First-principles data

formula	space group	functional	second-order elastic constant C44 [GPa]	Poisson's ratio ν_H in the Hill approximation	polycrystalline P-wave velocity [km s⁻¹]	polycrystalline shear wave velocity [km s⁻¹]	Debye temperature from elastic constants [K]
tetragonal Au₂SrTe₂	I4/mmm	PET-OMAD-S (machine-learned potential)	12.28	0.363	2.894	1.343	152.3